First-principles data

CrIrO<sub>6</sub>Sr in #149 was studied in r2SCAN+U and HSE06 (remark: signs depend on the cell's orientation), where its e<sub>14</sub> equals -0.16 C/m² and its e<sub>22</sub> equals 0.19 C/m².
Ba2ZrTiN4 in P4mm was studied in r²SCAN (remark: signs depend on the cell's orientation), where its e<sub>15</sub> equals -0.03 C/m², its e<sub>31</sub> equals 0.48 C/m² and its e<sub>33</sub> equals -0.95 C/m².
Cu<sub>2</sub>RbS<sub>4</sub>V in #40 was studied in r²SCAN (remark: signs depend on the cell's orientation), where its e<sub>15</sub> equals 0.21 C/m², its e<sub>24</sub> equals 0.03 C/m², its e<sub>31</sub> equals 0.07 C/m², its e<sub>32</sub> equals 0.00 C/m² and its e<sub>33</sub> equals 0.09 C/m².
Within r²SCAN, As<sub>5</sub>Co<sub>5</sub>V<sub>4</sub> in #82 (remark: signs depend on the cell's orientation) is found to have an e<sub>14</sub> of 0.76 C/m², an e<sub>15</sub> of -0.55 C/m², an e<sub>31</sub> of -0.48 C/m² and an e<sub>36</sub> of 0.71 C/m².
C4H2N5O6Rb in Pc was studied in r2SCAN+rVV10 and r2SCAN (remark: signs depend on the cell's orientation), where its e<sub>11</sub> equals 0.02 C/m², its e<sub>12</sub> equals -0.03 C/m², its e<sub>13</sub> equals -0.17 C/m², its e<sub>15</sub> equals -0.03 C/m², its e<sub>24</sub> equals 0.15 C/m² and its e<sub>26</sub> equals -0.04 C/m².
Within r²SCAN, NaHg2O2I in P6222 (remark: signs depend on the cell's orientation) is found to have an e<sub>14</sub> of -0.08 C/m².
Within r²SCAN, wurtz-kesterite Li<sub>2</sub>Se<sub>4</sub>SnZn (remark: signs depend on the cell's orientation) is found to have an e<sub>31</sub> of -0.02 C/m², an e<sub>32</sub> of 0.02 C/m², an e<sub>33</sub> of 0.01 C/m² and an e<sub>35</sub> of 0.08 C/m².
OSeZr in #198 was studied in r²SCAN (remark: signs depend on the cell's orientation), where its e<sub>14</sub> equals -0.34 C/m².
Within r2SCAN+rVV10 and r2SCAN, KPrSiSe4 in P21 (remark: signs depend on the cell's orientation) is found to have an e<sub>34</sub> of -0.04 C/m² and an e<sub>36</sub> of 0.04 C/m².
Within r²SCAN, half-Heusler DyNiSb (remark: signs depend on the cell's orientation) is found to have an e<sub>14</sub> of 0.35 C/m².
KCoP3O9 in P-6c2 was studied in r2SCAN+U and HSE06 (remark: signs depend on the cell's orientation), where its e<sub>22</sub> equals -0.05 C/m².
Within r²SCAN, BaO<sub>6</sub>PdW in #149 (remark: signs depend on the cell's orientation) is found to have an e<sub>14</sub> of -0.18 C/m² and an e<sub>22</sub> of -0.28 C/m².
Ag<sub>2</sub>BaS<sub>3</sub>SeSn in #1 was studied in r2SCAN+rVV10 and r2SCAN (remark: signs depend on the cell's orientation), where its e<sub>21</sub> equals -0.01 C/m², its e<sub>22</sub> equals 0.18 C/m², its e<sub>23</sub> equals -0.04 C/m², its e<sub>24</sub> equals 0.05 C/m², its e<sub>25</sub> equals 0.03 C/m² and its e<sub>26</sub> equals -0.07 C/m².
Within r2SCAN+U and HSE06, nickelaustinite (AsCaHNiO<sub>5</sub>) (remark: signs depend on the cell's orientation) is found to have an e<sub>14</sub> of -0.05 C/m², an e<sub>25</sub> of 0.04 C/m² and an e<sub>36</sub> of -0.06 C/m².
BiInSe2 in R3m was studied in r2SCAN+rVV10 and r2SCAN (remark: signs depend on the cell's orientation), where its e<sub>15</sub> equals 0.58 C/m², its e<sub>22</sub> equals -0.43 C/m², its e<sub>31</sub> equals 0.68 C/m² and its e<sub>33</sub> equals 2.85 C/m².
Within r²SCAN, LaP<sub>3</sub>O<sub>9</sub>·3H<sub>2</sub>O in #174 (remark: signs depend on the cell's orientation) is found to have an e<sub>11</sub> of -0.15 C/m² and an e<sub>22</sub> of 0.11 C/m².